Computed values

HSE06 predicts that Al on Si's site next to B on C's site in 3C-SiC (F-43m) (3C polytype, charge -1, spin 1/2, about C3v symmetry, nucleus: C with 3 Si at 1.85 to 1.86 Å and 1 Al at 1.96 Å, 3.29 Å from the atom with the most spin, mean of 3 alike) has a principal ¹³C hyperfine value (smallest in size) of 8.06 MHz, a principal ¹³C hyperfine value (middle in size) of 8.18 MHz, a principal ¹³C hyperfine value (largest in size) of 20.1 MHz and a core-polarization part of the isotropic ¹³C hyperfine coupling of -3.97 MHz. r2SCAN predicts that SiO2(01-11) (P3_121) (α-quartz structure, 16.7 Å slab, relaxed in the 1×1 cell, cut between atomic planes 0.94 Å apart, with O outermost on both sides, for the outermost O atom) (remark: the slab may have begun to change phase, so it may depend on the thickness; the clean faces are a reconstruction, which may need heat to form; may depend on the slab's thickness; the indices depend on the axes' setting, which may be turned 180° about c from the usual one) has an outward displacement from the bulk site of -0.14 Å, a lateral displacement from the bulk site of 2.57 Å, a Bader charge of -1.60 e and a shortest O-Si distance of 1.672 Å.